{"compound": "zinc-blende SiC (3C, F-43m) containing 7.6×10²⁰ In atoms/cm³ in place of 1.56% of the C atoms", "system": "periodic dopants in charge state q = 0, undoped lattice parameters from r2SCAN, w/o SOC", "method": "TASK on r2SCAN geometries", "remark": "not checked against measurements", "projection of the CBM state onto In [%]": 2.1, "energy of the minority-spin conduction band edge relative to the majority-spin edge [eV]": 0.011}
{"compound": "zinc-blende SiC (3C, F-43m) containing 4.5×10²⁰ In atoms/cm³ in place of 0.926% of the C atoms", "system": "periodic dopants in charge state q = 0, undoped lattice parameters from r2SCAN, w/o SOC", "method": "LAK on r2SCAN geometries", "remark": "not checked against measurements", "projection of the CBM state onto In [%]": 1.6, "energy of the minority-spin conduction band edge relative to the majority-spin edge [eV]": 0.007}